| formula | space group | case | theory | remark | calculated band gap [eV] |
|---|---|---|---|---|---|
| ordered NbW0.8Mo0.2 | P4/mmm | - | r2SCAN+rVV10 | - | 0.0 |
| Ta2Co6B | Fm-3m | spin-paired calculation | r²SCAN | - | 0.0 |
| ScNaV2O7 | C2 | - | DD-r2SCANH | - | 5.8 |
| Sn4SiGe3 | R3m | - | MS1 | - | 0.0 |
| Ba2IrPtO6 | Fm-3m | - | LAK | - | 0.0 |
| ordered GaP0.25As0.25Sb0.5 | Amm2 | external pressure of 0.5 GPa | HSE06 | - | 0.8 |
| RbTlSc2Se4 | P-6m2 | at the lattice parameters of RbTlSc2S4 | HSE06 | - | 1.5 |
| C10H2Cl2O2S2 | P21/c | external pressure of 6 GPa | rVV10 | - | 0.2 |
| fluorite-type AmO2 | - | (001) in-plane biaxial strain of +0.75% | HSE06 | doubtful | 0.6 |
| LiSe | Cmce | - | HSE06 | - | 2.1 |
| Ti4CdC2As | P-6m2 | - | vdW-DF3-opt2 | - | 0.0 |
| C6H11NO5 | P1 | +1.5% uniaxial strain along [010] | DD-r2SCANH | - | 9.2 |
| LaAuO3 | Ama2 | at the lattice parameters of LaCuO3 | r2SCAN0 | - | 4.6 |
| Ta2NbS6 | P-31m | - | MS0 | - | 0.0 |
| ordered In0.25Al0.5Ga0.25P0.75Sb0.25 | Ima2 | - | PBE0 | - | 2.0 |
| Mg2HgSnSe4 | Pmm2 | - | WC | - | 0.0 |
| HfTa2SiC4 | P3m1 | at the lattice parameters of HfTi2SiC4 | PBEsol | - | 0.0 |
| SbTl3 | Pm-3m | - | HSE06 | - | 0.0 |
| C6H6N2O4Se | Cc | - | r2SCANh | - | 3.7 |
| Ru6PtNi2 | P-3m1 | external pressure of 6 GPa | HSE06 | - | 0.0 |
| Ni2CuAl | P4/mmm | - | PBEsol | - | 0.0 |
| ordered Cs1.5Na1.5As | P3m1 | - | PBE0 | - | 0.9 |
| CdHg2Zn2S5 | C2221 | - | HSE12s | - | 1.6 |
| VSnNbS6 | Cm | - | MS-B86bl | - | 0.0 |
| Sc4ZrO | C2/c | +3% axial strain in the [100] direction | PBEsol | - | 0.0 |
| TaWAl10 | P312 | - | AM05 | - | 0.0 |
| In3Ga3N5As | P3m1 | - | HSE06 | - | 0.0 |
| ordered Pb2HgS2.5Se0.5 | P3m1 | - | r²SCAN | doubtful | 0.6 |
| B4N3Sb | Amm2 | - | HSE06 | - | 0.0 |
| TiVCSi | P-3m1 | -2.4% uniaxial strain along [0001] | LDA | - | 0.0 |
| PdIn2 | I4/mcm | - | TM | - | 0.0 |
| HgF | I4/mmm | at 1 GPa | HSE06+D3 | doubtful: two programs disagree under rev-vdW-DF2 | 2.3 |